DFT results

r2SCAN+rVV10 shifted to the HSE06 gap run on C15H11BrO3S [P-1] finished: refractive index at 589 nm (at 20° from a) = 1.74, refractive index at 589 nm (at 17° from c) = 1.94, refractive index at 589 nm (at 34° from b) = 2.03
r2SCAN+rVV10 shifted to the HSE06 gap run on Ag1 La1 Po1 S1 [R-3m] finished: refractive index at 589 nm (across c) = 3.66, refractive index at 589 nm (along c) = 3.56
r2SCAN+U shifted to the HSE06 gap run on Fe1 Li2 O8 P2 [P-1] finished: refractive index at 589 nm (at 30° from a) = 1.76, refractive index at 589 nm (at 37° from c) = 1.79, refractive index at 589 nm (at 54° from b) = 2.90
r2SCAN+rVV10 shifted to the HSE06 gap run on Ba3 P1 Sb1 [P21/c] finished: refractive index at 589 nm (at 28° from c) = 3.49, refractive index at 589 nm (along b) = 3.47, refractive index at 589 nm (at 18° from a) = 3.91